First-principles data

Calculations on CrTa2Se6 in C2/m with r²SCAN+rVV10 yield a net moment of 0.3 μB per atom.